First-principles data

We ran DFT (r2SCAN) on CaAu<sub>2</sub>Ga<sub>3</sub> (space group C2/m) and found that its minimum Ga–Ga interatomic distance is 2.42 angstrom, its distance between the nearest gold and gallium atoms is 2.57 angstrom and its distance between the nearest calcium and gallium atoms is 3.08 angstrom.